monoclinic HfO2 in P21/c, In on Hf's site next to Si on Hf's site, charge 0, spin 1/2, about C1 symmetry, nucleus: Hf with 7 O at 2.05 to 2.23 Å, 3.1 Å from the atom with the most spin by PBEsol on HSE06 geometries (remark: a lower, rearranged state exists; the isotropic part lacks core polarization) → A_iso(¹⁷⁷Hf) -7.98 MHz, axial part (A∥ − A_iso)/2 of the ¹⁷⁷Hf hyperfine tensor -0.36 MHz